Computed values

When tetragonal VOF (space group P42/m, tetragonal) is calculated with r2SCAN+U, the E_form is -2.85 eV/atom. When orthorhombic Y2Mg4Ga2Si (space group Pmc21, orthorhombic) is calculated with r2SCAN meta-GGA, the computed energy gap is 0.00 eV. When Li2TiCl5 (space group P2/m) is calculated with r2SCAN meta-GGA, the computed energy gap is 1.14 eV. When rhombohedral Mn3O(CN2)2 (space group R3m, rhombohedral) is calculated with r2SCAN meta-GGA, the total magnetic moment per atom is 0.00 Bohr magnetons per atom.